{"formula": "PbTiN2", "sg": "P4/nmm", "xc": "HSE06", "theoretical band gap [eV]": 0.9}
{"formula": "Li2Be2AsSb", "sg": "P-6m2", "xc": "PET-MAD-S 1.6 (machine-learned potential)", "elastic constant C44 [GPa]": 13.63, "Poisson's ratio (Hill average)": 0.246, "longitudinal speed of sound in a polycrystal [km/s]": 4.915, "transverse speed of sound in a polycrystal [km/s]": 2.851, "elastic Debye temperature [K]": 361.2}
{"formula": "CdCl2", "sg": "R-3m", "case": "+3% (0001) biaxial strain, out-of-plane dimension fixed", "xc": "PBE+D3", "mean electron effective mass [m_e]": 0.39}
{"formula": "hcp Cd", "case": "under an applied pressure of 2 GPa", "measured": "Cd (distorted hexagonal, P63/mmc) at ambient pressure: density 8.65 g/cm³; Cd (hcp, P63/mmc) at ambient pressure: a = 2.973, c = 5.618 Å (300 K)", "xc": "PBEsol", "lattice constant a [Å]": 2.942, "lattice constant c [Å]": 5.427, "density [g/cm³]": 9.178, "mean distance to the nearest neighbour [Å]": 2.942, "shortest distance from Cd to its first shell of neighbours [Å]": 2.942, "longest distance from Cd to its first shell of neighbours [Å]": 3.201}
{"formula": "ordered Cs0.5Na0.5F", "sg": "R-3m", "xc": "SevenNet-0 (machine-learned potential)", "shear modulus (Hill average) [GPa]": 9.65, "Young's modulus (Hill average) [GPa]": 25.76, "elastic constant C11 [GPa]": 37.69, "elastic constant C12 [GPa]": 23.74, "elastic constant C13 [GPa]": 16.04, "elastic constant C33 [GPa]": 46.91}
{"formula": "CuCo3", "sg": "P-6m2", "case": "+2.25% shear, axes [1-100] and [0001]", "xc": "PBEsol", "density of states within about 0.2 eV of the Fermi level [states/eV per atom]": 1.032, "mean Fermi velocity [10⁵ m/s]": 2.740, "spin polarisation near the Fermi level [%]": -67.13, "largest spin moment on one atom [μB]": 1.652, "energy relative to the unstrained cell [meV/atom]": 1.212, "shear stress [GPa]": 1.666}
{"formula": "NaMn4SbO7", "sg": "Cmc2_1", "xc": "PBE+U", "volume [Å³/atom]": 14}
{"formula": "Sc2GaAl3N6", "sg": "Cm", "xc": "LDA", "mean electron effective mass [m_e]": 0.30}